Calculated properties

* the aqueous oxidation of the Si-Si bond of SiF2-Si on an edge of a ten-atom cage cut from silicon and capped with H, as on a (100) face (a cluster model of silicon) by HO2⁻, 3 further explicit waters, etchant at 1 mol/L, multistep oxidation: ωB97M-V/SMD//B3LYP-D4 (remark: this method missed its lab check) relative Gibbs energy of the pre-reactive complex (25 °C, separated reactants as zero) 22.5 kJ/mol, Gibbs energy of the addition intermediate at 25 °C measured from the isolated reactants -46.7 kJ/mol, G(TS2) − G(separated reactants) for Si–O bond making, Si–Si and O–O bond breaking and H transfer at 25 °C -21.5 kJ/mol, ΔG of the product complex vs. separated reactants (25 °C) -575.7 kJ/mol
* bare Ru(0001), O atom (in C4O4W; bonded to C, and to Ru of the surface; one of 2 alike) of the adsorbed product of the step W(CO)5* → W(CO)4* + CO* (earlier: W(CO)6 dissociates at its bond to CO), coverage 0.99 per nm²: r²SCAN on r²SCAN+rVV10 geometries (remark: the product may have lower forms) Bader atomic charge q(O) in the electronic ground state -1.14 e, final-state partial charge on O from Bader analysis, including the charge of the core hole -0.76 e, Bader electron gain ΔN of the adsorbate in response to core ionization (overestimates the transferred charge) 0.89, spread of the O 1s initial-state shifts across like atoms (highest minus lowest) 0.09 eV